Simulation summary

When neutral K_i in trigonal BaSi2 (54-atom cell, Si-rich growth conditions) is calculated with r²SCAN-L (remark: doubtful: it includes the strain energy of another functional's geometry), the defect formation energy is 3.50 eV.
We ran r2SCAN on the Ti2Co(100) surface (space group I4/mcm) (film thickness 8.7 Å) and found that its surface energy is 2.35 J/m².
When the (100) surface of CaMgIn (space group Pnma) (7.7 Å film) is calculated with AM05, the surface energy is 0.86 J/m².
When the (110) surface of NbPd3Zn2 (space group P4/mmm) (6.0 Å film) is calculated with HSE06, the density of states within about 0.2 eV of the Fermi level is 0.405 states/eV per atom.
When In3AlSbP2As (space group Ima2) is calculated with HSE06, the computed band gap is 0.69 eV.
We ran N12-SX on S_O (site 2 of 2) in a sheet of CoSb2O3Br2 (on 1 of 12 sublattice sites) (remark: not the ground state; doubtful) and found that its electron affinity is 3.26 eV.
When Pb substituting for In (site 2 of 3) in In3Al4As5Sb2 (space group Cm) (1 in 9) is calculated with PBEsol (remark: doubtful), the net spin moment of the cell is 0.374 μB and the largest spin moment on one atom is 0.045 μB.
When neutral Si_Pd in Ti2PdSi2 (space group P4/mbm) (periodic cell with 30 atoms) is calculated with HISS, the density of states within about 0.4 eV of the Fermi level is 0.398 states/eV per atom.
When LaAuSi (space group Cmcm) is calculated with r2SCAN, the lattice constant a is 4.368 Å, the lattice constant b is 7.552 Å, the lattice constant c is 8.518 Å, the density is 8.604 g/cm³, the mean distance to the nearest neighbour is 2.778 Å and the mean distance from Au to its 3 nearest neighbours is 2.520 Å.
When Ti_Al (site 2 of 2) in CaAl2O4 (space group P2_1/m) (on 1 of 16 sublattice sites) is calculated with HISS (remark: doubtful), the computed widest gap near the Fermi level is 4.319 eV.
When the MgTiIrGa(110) surface (space group F-43m) (film thickness 15.3 Å) is calculated with r2SCAN, the work function is 3.99 eV.
We ran PBEsol+DMFT on Cu substituting for Mn (site 1 of 4) in Mn (space group I-43m) (1 in 29) and found that its largest lasting moment of a d shell in the paramagnet is 1.830 μB and its largest instantaneous moment of a d shell is 2.634 μB.
When BaSrTiSnO6 (space group F-43m) is calculated with rigid-ion Morse (force field), the bulk modulus is 160 GPa.
When the MgPb3S2Se2(11-20) surface (space group R3m) (film thickness 4.1 Å) is calculated with PBEsol, the electron affinity is 2.97 eV.
When the CoAsO4(110) surface (space group Imma) (film thickness 6.0 Å) is calculated with HSE12, the computed smallest direct gap is 4.261 eV.
When the (010) surface of Al4PAsSb2 (space group Cm) (10.4 Å film) is calculated with r2SCAN, the surface energy is 0.71 J/m².